| Crystal | Space group | Case | Method | Remark | ΔE$_f$ [eV] |
|---|---|---|---|---|---|
| monoclinic ordered Sn$_{0.125}$Si$_{0.875}$C | Pm | neutral C self-interstitial ($\mathrm{C_{i}}$), 32-atom cell, from the pure elements | SCAN | doubtful: it includes the strain energy of another functional's geometry | 4.88 |
| zinc blende GaAs | F-43m | neutral As monovacancy (VAs), 54-atom cell, As-rich | PBE | - | 2.81 |
| C11b Al$_2$Fe | - | neutral interstitial C atom ($\mathrm{C_{i}}$), 27-atom cell, from the pure elements | MS2 | doubtful: it includes the strain energy of another functional's geometry | 3.14 |
| rock-salt TaC | Fm-3m | neutral C vacancy, 32-atom cell, Ta-rich | PET-OMat-S (machine-learned potential) | - | -1.04 |
| monoclinic ZrHf$_2$S$_4$Se$_2$ | C2/m | neutral Se-on-Hf antisite defect (SeHf), 27-atom cell, from the pure elements | PET-OMAD-S+D3(BJ) (machine-learned potential) | - | 5.11 |
| tetragonal AlPd$_4$RuI$_2$ | I4/mmm | neutral Ru monovacancy (VRu), 32-atom cell, from the pure elements | PBE | doubtful: it includes the strain energy of another functional's geometry | 0.39 |
| 4H-SnSe$_2$ | P6$_3$mc | neutral interstitial H atom ($\mathrm{H_{i}}$), under -3% of biaxial strain in the (0001) plane, 24-atom cell, Se-rich | PET-OMat-S+D3(BJ) (machine-learned potential) | - | 0.47 |
| tetragonal SnCa$_2$Ge$_2$ | P4/mbm | neutral Sn-on-Ca antisite defect (SnCa), 30-atom cell, from the pure elements | r2SCAN | - | 2.65 |
| trigonal ordered Ga$_{1.5}$Al$_{0.5}$AsBi | P3m1 | neutral Al-on-Ga antisite defect (AlGa) (site 2 of 3), 32-atom cell, from the pure elements | PET-MAD-S 1.6 (machine-learned potential) | - | -0.23 |
| monoclinic ordered In$_{0.8}$Al$_{0.2}$As | Cm | neutral As monovacancy (VAs) (site 3 of 5), 30-atom cell, from the pure elements | r2SCAN | doubtful | 2.77 |
| orthorhombic ordered Sn$_{0.5}$Si$_{0.25}$Ge$_{0.25}$O$_2$ | Immm | neutral O monovacancy (VO) (next to 1 Ge and 2 Sn), 24-atom cell, from the pure elements | PBE | doubtful | 3.69 |
| orthorhombic TiHfCuSb$_3$ | Pmm2 | neutral interstitial H atom ($\mathrm{H_{i}}$), 24-atom cell, from the pure elements | LDA | doubtful: it includes the strain energy of another functional's geometry | -0.90 |